DFT results

ωB97M-V//ωB97X-D3(BJ) predicts that the gas-phase reaction Hf(CH3O)(MeCp)2(CH3) + cyclo[NHSiH2NHSiH2] → Hf(NHSiH2NHSiH2OCH3)(MeCp)2(CH3) (second reactant: a molecular model of a silazane ring of two Si; surface modeled: silicon nitride) (remark: not checked against measurements; a structure keeps a stray imaginary mode) has a relative enthalpy ΔH of the singlet TS in step 1 of 2 at 298 K (separated reactants as zero) of -13.7 kJ mol⁻¹.
LAK on r²SCAN geometries predicts that an In atom (with a share of the trapped electrons; neighbours O at 2.12, 2.15, 2.28, 2.28 and 2.44 Å; nearest metal In at 3.09 Å; 2.09 Å from the defect) at an O vacancy (charge 0; the missing O was bonded to 3 In; nearest metals In at 1.7 Å, In at 2.1 Å, In at 2.3 Å, In at 3.3 Å and In at 4.0 Å) in amorphous In<sub>2</sub>O<sub>3</sub> (a-In<sub>2</sub>O<sub>3</sub>) (remark: such values missed their lab check, which had only other elements; a learned potential made the glass; the structure isn't a minimum in HSE06; it may ionize in a larger cell) has a ¹¹⁵In quadrupolar coupling constant C_Q of -265 MHz and an electric field gradient asymmetry parameter of 0.84.